DFT results

With TASK, we obtain for Zn on Ga's site near the interface of Al2O3 on cation-terminated In0.5Ga0.5As(001) (3.4 Å into the In0.5Ga0.5As from interface 1, the upper cation-terminated (001) face of In0.5Ga0.5As against Al2O3) (remark: one site in one model; one charge is only metastable; the same calculation in HSE06 missed its lab check) a Fermi level position above the In₀.₅Ga₀.₅As VBM where the stable charge state changes between +1 and -1 of -0.33 eV.